r²SCAN run on LiFeVO4 (Cmcm, no. 63) finished: magnetic moment = 0.0 μB/atom
r²SCAN run on Cs4CoO3 (Imm2) finished: magnetic moment = 0.0 μB/atom
PBE run on Tb2Au2Sn (P4/mbm, no. 127) (remark: 4f moments left out) finished: magnetic moment = 0.0 μB/atom
PBE run on iridarsenite (IrAs2) (P21/c, no. 14) finished: magnetic moment = 0.0 μB/atom
r²SCAN run on Ti6Pd5As6 (Amm2, no. 38) finished: magnetic moment = 0.0 μB/atom
r²SCAN+U run on NiCoF6 (C2/m, no. 12) finished: magnetic moment = 0.0 μB/atom
r²SCAN+U run on Rb2AgCeF6 (P21/c) (remark: the magnetic order is undecided) finished: magnetic moment = 0.1 μB/atom
PBE run on BiVO4 (C2, no. 5) finished: magnetic moment = 0.0 μB/atom
r²SCAN run on TiNbSi (P-62m, no. 189) finished: magnetic moment = 0.0 μB/atom
PBE run on Cs2Zn3As3 (P-62m) finished: magnetic moment = 0.0 μB/atom
PBE run on Cs6Na2Sn (Fm-3m) finished: magnetic moment = 0.0 μB/atom
r²SCAN+rVV10 run on Hg3IBr5 (Cc, no. 9) finished: magnetic moment = 0.0 μB/atom
r²SCAN+rVV10 run on Tl2GeTe3 (Pnma) finished: magnetic moment = 0.0 μB/atom
r²SCAN+U run on CoFe2SnO6 (R3) finished: magnetic moment = 0.3 μB/atom
PBEsol run on PN2H (P212121, no. 19) finished: magnetic moment = 0.0 μB/atom
r²SCAN+U run on KVMoF6 (Pmmm, no. 47) finished: magnetic moment = 0.0 μB/atom
r²SCAN run on ilmenite CdSnO3 finished: magnetic moment = 0.0 μB/atom
HSE06 run on KLiWO4 (P63) finished: magnetic moment = 0.0 μB/atom
HSE06+D3 run on LuBi3O4Se2 (Amm2) finished: magnetic moment = 0.0 μB/atom
r²SCAN+rVV10 run on BaSiSe3 (C2/m, no. 12) finished: magnetic moment = 0.0 μB/atom
r²SCAN run on SrCd2As2 (P-3m1) finished: magnetic moment = 0.0 μB/atom
PBEsol run on NaLaO2 (Pmmn, no. 59) finished: magnetic moment = 0.0 μB/atom
r²SCAN run on Tl3MnFeSe4 (C2, no. 5) finished: magnetic moment = 0.0 μB/atom
r²SCAN run on CaZn2N2 (I4/mmm, no. 139) finished: magnetic moment = 0.0 μB/atom
r²SCAN+U run on Sr3CoO5 (R3m, no. 160) finished: magnetic moment = 0.0 μB/atom
PBE run on TiIrGe (P63/mmc, no. 194) finished: magnetic moment = 0.0 μB/atom
rev-vdW-DF2 run on RbClO4 (Cmcm) finished: magnetic moment = 0.0 μB/atom
r²SCAN+rVV10 run on K3NaW2Tc2O12 (P63/mmc, no. 194) finished: magnetic moment = 0.0 μB/atom
r²SCAN+rVV10 run on HgPt2Se3 (R-3m, no. 166) finished: magnetic moment = 0.0 μB/atom
PBE run on CrB2 (P63/mmc) finished: magnetic moment = 0.0 μB/atom
r²SCAN+rVV10 run on α-SrTa2O6 finished: magnetic moment = 0.0 μB/atom
HSE06 run on rock-salt SrS finished: magnetic moment = 0.0 μB/atom